DFT-r2SCAN gives Rh7Co (space group Fm-3m, #225) (remark: not the ground state) an energy of formation of 0.01 eV per atom.
DFT-PBEsol predicts that Li3YAs2 (space group P-3m1, #164) has an energy of formation of -1.02 eV per atom.
SOGGA predicts that HfCuGe (space group P63/mmc, #194) has an energy of formation of -0.55 eV per atom.
DFT (LDA) gives TaAlRu3 (space group Cmcm, #63) an energy of formation of -0.37 eV per atom.
vdW-DF2 predicts that TiTaWPt (space group P4mm, #99) has an energy of formation of -0.43 eV per atom.
DFT-r2SCAN gives Ti3Si4C7 (space group R3m) an energy of formation of -0.27 eV per atom.
DFT-PBEsol predicts that ScAlN2 (space group P4/nmm) has an energy of formation of -1.62 eV per atom.
DFT-PBEsol predicts that NbRhPtAg (space group I-4m2) has an energy of formation of -0.36 eV per atom.
DFT (LDA) predicts that Mg2NiZn3 (space group R-3m) has an energy of formation of -0.27 eV per atom.
optB86b-vdW gives Ti3Ta2NbMn3Ru3 (space group Cmm2) (remark: doubtful: it includes the strain energy of another functional's geometry) an energy of formation of -0.47 eV per atom.
DFT (LDA) gives GePbCSn (space group P-4m2, #115) (remark: doubtful: it includes the strain energy of another functional's geometry) an energy of formation of 0.82 eV per atom.
PBEsol+D3 gives In2TeSe (space group R3m, #160) an energy of formation of -0.39 eV per atom.
DFT-HSE06 gives Rb4SSe (space group R-3m, #166) (remark: doubtful: it includes the strain energy of another functional's geometry) an energy of formation of -1.12 eV per atom.
PET-OMat-S (machine-learned potential) predicts that Rb2KInBr4 (space group P2/m) has an energy of formation of -1.60 eV per atom.
PET-OMat-S (machine-learned potential) gives ErPdSb (space group F-43m) an energy of formation of -1.10 eV per atom.
PET-OMat-S (machine-learned potential) gives W2Mo4C5Si (space group P3m1, #156) an energy of formation of -0.17 eV per atom.
DFT-PBEsol gives Ge2SeTe (space group I-42d, #122) an energy of formation of 0.14 eV per atom.
PET-MAD-S 1.6+D3(BJ) (machine-learned potential) gives KCdSbBrCl5 (space group P1, #1) an energy of formation of -1.43 eV per atom.
r²SCAN+SOC gives MgZrPdAg (space group F-43m, #216) an energy of formation of -0.40 eV per atom.
r²SCAN+rVV10 predicts that In5GaP4Sb2 (space group P3m1, #156) has an energy of formation of -0.24 eV per atom.
DFT-PBEsol gives Li2TiCrS4 (space group P2/m, #10) an energy of formation of -1.25 eV per atom.
DFT-r2SCAN predicts that TiHfZr2 (space group Cmmm, #65) has an energy of formation of 0.11 eV per atom.
optB88-vdW predicts that RuRhZnSn (space group F-43m, #216) has an energy of formation of -0.25 eV per atom.
r²SCAN+D3(BJ) gives C2HgN2S2 (space group P21/c, #14) an energy of formation of 0.23 eV per atom. In the lab, C2HgN2S2 (C2/m) shows a formation enthalpy of 50.2 kcal/mol.
OFR2 gives Y2CuGa (space group Fm-3m, #225) an energy of formation of -0.45 eV per atom.
DFT (LDA) gives Sr4Mn4Sn3Ge (space group I4mm, #107) (remark: not the ground state; doubtful: it includes the strain energy of another functional's geometry) an energy of formation of -0.10 eV per atom.
rev-vdW-DF2 gives LaPt4Al3 (space group R-3m) (remark: doubtful: it includes the strain energy of another functional's geometry) an energy of formation of -1.09 eV per atom.
DFT-PBEsol gives Cs3PS3 (space group R3m, #160) an energy of formation of -0.99 eV per atom.
SCAN predicts that Sc6As2PSe3 (space group C2/m, #12) (remark: doubtful: it includes the strain energy of another functional's geometry) has an energy of formation of -1.73 eV per atom.
rVV10 gives Hf2SnS2Se4 (space group P3m1, #156) an energy of formation of -1.05 eV per atom.
DFT-PBEsol predicts that V4GaC2P (space group P-6m2, #187) has an energy of formation of -0.71 eV per atom.
DFT-HSE06 predicts that SrNiAu2 (space group R3m) has an energy of formation of -0.31 eV per atom.